First-principles data

Within r2SCAN, zinc-blende boron monophosphide (F-43m) is found to have a calculated density of 2.97 g/cm^3, an energy relative to competing phases of -294 meV/atom and a cohesive energy Ec of 5.27 eV per atom. Experimentally, BP (F-43m) has a density of 2.97 g/cm³ (cubic, theoretical density) and a cohesive energy of 5.1 eV per atom (heats of formation).
Mg2Al2TeSe4 (P-3m1) was studied in rev-vdW-DF2, where its calculated density equals 4.07 g/cm^3, its energy relative to competing phases equals 50 meV/atom and its DOS at the Fermi level equals 0.04 per eV per atom.
Within vdW-DF-cx, α-quicksilver (R-3m) is found to have a calculated density of 13.74 g/cm^3 and a DOS at the Fermi level of 0.307 per eV per atom. In experiments on it, the density is 14.19 g/cm³ (solid, solid, below melting point).
Within optB86b-vdW, Bi3InS6 (P2_1/m) is found to have a calculated density of 6.37 g/cm^3 and an energy relative to competing phases of 38 meV/atom.
Within r2SCAN+rVV10, TiNb2C3 (C2/m) is found to have a calculated density of 6.88 g/cm^3, an energy relative to competing phases of -4 meV/atom, a cohesive energy Ec of 7.74 eV per atom and a DOS at the Fermi level of 0.31 per eV per atom.
Within r2SCAN+rVV10, dolomite CaMg(CO3)2 (R-3) is found to have a calculated density of 2.91 g/cm^3, an energy relative to competing phases of -2 meV/atom and a cohesive energy Ec of 6.03 eV per atom. When CaMg(CO3)2 (R-3) is measured, the density is 2.85 g/cm³ (dolomite).
Within vdW-DF-cx, cadmium(II) selenide (CdSe) (P3_221) is found to have a calculated density of 6.62 g/cm^3 and an energy relative to competing phases of 44 meV/atom. In experiments on CdSe (P63mc), the density is 5.74 g/cm³ (300 K).
Ta2Mo2C3 (C2/m) was studied in r2SCAN, where its calculated density equals 11.74 g/cm^3, its energy relative to competing phases equals 44 meV/atom, its cohesive energy Ec equals 7.55 eV per atom and its DOS at the Fermi level equals 0.40 per eV per atom.
orthorhombic MgSiN2 (Pna21) was studied in r2SCAN+rVV10, where its calculated density equals 3.16 g/cm^3, its energy relative to competing phases equals -215 meV/atom and its cohesive energy Ec equals 5.48 eV per atom. In experiments on it, the density is 3.12 g/cm³ (X-ray density, X-ray powder diffraction).
Within r2SCAN, TiTa4W3 (Pmmm) is found to have a calculated density of 16.20 g/cm^3, an energy relative to competing phases of 22 meV/atom, a cohesive energy Ec of 7.61 eV per atom and a DOS at the Fermi level of 0.84 per eV per atom.
BaRh5As3 (Cmcm) was studied in r2SCAN, where its calculated density equals 9.09 g/cm^3, its energy relative to competing phases equals 14 meV/atom, its cohesive energy Ec equals 4.89 eV per atom and its DOS at the Fermi level equals 0.45 per eV per atom.
Sc4Co3Al16 (P4/mmm) was studied in r2SCAN, where its calculated density equals 3.62 g/cm^3, its energy relative to competing phases equals 41 meV/atom, its cohesive energy Ec equals 4.28 eV per atom and its DOS at the Fermi level equals 0.31 per eV per atom.
stannic sulfide (SnS2) (R-3m) was studied in r2SCAN+rVV10, where its calculated density equals 4.38 g/cm^3, its energy relative to competing phases equals -86 meV/atom and its cohesive energy Ec equals 3.73 eV per atom. Experimentally, SnS2 (P-3m1) has a cohesive energy of 3.49 eV per atom (heats of formation). Experimentally, SnS2 (α) has a density of 4.5 g/cm³.
Within r2SCAN, Zr5O2 (C2/m) is found to have a calculated density of 6.77 g/cm^3, an energy relative to competing phases of 31 meV/atom, a cohesive energy Ec of 6.56 eV per atom and a DOS at the Fermi level of 0.45 per eV per atom.
Within r2SCAN+rVV10, Dy4Bi3Te (I4/mmm) is found to have a calculated density of 9.61 g/cm^3, an energy relative to competing phases of -3 meV/atom and a DOS at the Fermi level of 0.24 per eV per atom.
Within r2SCAN, Sr2AmTiO6 (P4/mmm) is found to have a calculated density of 6.61 g/cm^3, an energy relative to competing phases of 142 meV/atom and a cohesive energy Ec of 5.89 eV per atom.
Within r2SCAN, BaCu2O2 (I4_1/amd) is found to have a calculated density of 5.97 g/cm^3, an energy relative to competing phases of -4 meV/atom and a cohesive energy Ec of 4.58 eV per atom.
Within r2SCAN, Fe2Co3Si (P-3m1) is found to have a calculated density of 7.85 g/cm^3, an energy relative to competing phases of 15 meV/atom, a cohesive energy Ec of 5.03 eV per atom and a DOS at the Fermi level of 0.22 per eV per atom.
Within r2SCAN, ScAu4In (C2/m) is found to have a calculated density of 14.02 g/cm^3, an energy relative to competing phases of 19 meV/atom, a cohesive energy Ec of 3.89 eV per atom and a DOS at the Fermi level of 0.32 per eV per atom.
Within r2SCAN+D4, Cd4O3(OH)2 (P-3m1) is found to have a calculated density of 7.03 g/cm^3 and an energy relative to competing phases of 14 meV/atom.
Within r2SCAN, Mg5VO6 (C2/m) is found to have a calculated density of 3.94 g/cm^3, an energy relative to competing phases of 21 meV/atom and a cohesive energy Ec of 5.36 eV per atom.
Within r2SCAN+U, FeZrSbO6 (P312) is found to have a calculated density of 5.82 g/cm^3 and an energy relative to competing phases of 53 meV/atom.
Within r2SCAN, Fe5Co (P4/mmm) is found to have a calculated density of 8.09 g/cm^3, an energy relative to competing phases of 1 meV/atom, a cohesive energy Ec of 4.76 eV per atom and a DOS at the Fermi level of 0.53 per eV per atom.
zircon dysprosium orthovanadate was studied in r2SCAN+rVV10, where its calculated density equals 5.84 g/cm^3 and its energy relative to competing phases equals -195 meV/atom.
Within r2SCAN+rVV10, Sc2GeTe4 (I-42d) is found to have a calculated density of 5.40 g/cm^3, an energy relative to competing phases of 121 meV/atom and a cohesive energy Ec of 4.14 eV per atom.
ilmenite-type zinc tin trioxide (R-3) was studied in r2SCAN, where its calculated density equals 6.76 g/cm^3, its energy relative to competing phases equals 55 meV/atom and its cohesive energy Ec equals 4.37 eV per atom.
Mg3In2Se6 (P-3m1) was studied in r2SCAN, where its calculated density equals 4.66 g/cm^3, its energy relative to competing phases equals 18 meV/atom and its cohesive energy Ec equals 3.39 eV per atom.
Within r2SCAN+U, Y3FeO6 (Cmc21) is found to have a calculated density of 5.22 g/cm^3 and an energy relative to competing phases of 16 meV/atom.
SrMg4Ge3 (P4/mmm) was studied in r2SCAN, where its calculated density equals 3.70 g/cm^3, its energy relative to competing phases equals 0 meV/atom, its cohesive energy Ec equals 3.00 eV per atom and its DOS at the Fermi level equals 0.10 per eV per atom.
Rh2Se3 (Pbcn) was studied in r2SCAN, where its calculated density equals 8.02 g/cm^3, its energy relative to competing phases equals -11 meV/atom, its cohesive energy Ec equals 4.20 eV per atom and its DOS at the Fermi level equals 0.06 per eV per atom.
Within optB86b-vdW, β-indium(II) selenide is found to have a calculated density of 5.39 g/cm^3 and an energy relative to competing phases of -15 meV/atom. Measurements on it find a density of 5.55 g/cm³ (hexagonal).
SrGa4Se7 (Pmn2_1) was studied in r2SCAN+rVV10, where its calculated density equals 4.87 g/cm^3, its energy relative to competing phases equals 40 meV/atom and its cohesive energy Ec equals 3.70 eV per atom.